First-principles data

When the (100) surface of ordered Si0.5Ge0.5 (space group Pmma) (7.8 Å film, hydrogen-capped) is calculated with HSEsol+SOC, the electron affinity (EA) is 3.20 eV.
We ran GGA-PBEsol on the (100) surface of Ca3N2 (space group C2/m) (4.9 Å film) and found that its electron affinity (EA) is 2.42 eV.
When the (100) surface of In5GaAs2Sb4 (space group C2) (20.1 Å film) is calculated with r2SCAN+D3(BJ)-ATM, the electron affinity (EA) is 4.39 eV.
When an atomically thin sheet of stibnite Sb2S3 (space group Pnma) (2 layers) is calculated with rev-vdW-DF2, the electron affinity (EA) is 4.39 eV.
We ran HSE06 hybrid DFT on the (010) surface of Ga4BNP4 (space group Cm) (3.6 Å film) and found that its electron affinity (EA) is 3.39 eV.
We ran HISS on the (010) surface of Mg3S2Se (space group Cc) (6.1 Å film) and found that its electron affinity (EA) is 2.73 eV.
When the (110) surface of BNbO4 (space group F-43m) (8.1 Å film) is calculated with r2SCAN meta-GGA, the electron affinity (EA) is 5.15 eV.
We ran TASK on a sheet of SbAsTe3 (space group Pnma) (2 layers) and found that its electron affinity (EA) is 3.72 eV.